Computed values

Compound & Space group & Theory & Result \\
\hline
Nb$_2$PdGa & P4/mmm & r²SCAN & interband ε2 (3 eV) 14; interband ε2 (5 eV) 9.4 \\
YAuSi & P$\bar{6}$m2 & r²SCAN & interband ε2 (0.5 eV) 10; interband ε2 (0.75 eV) 20; interband ε2 (1 eV) 22; interband ε2 (1.25 eV) 24; interband ε2 (1.5 eV) 19; interband ε2 (2 eV) 11 \\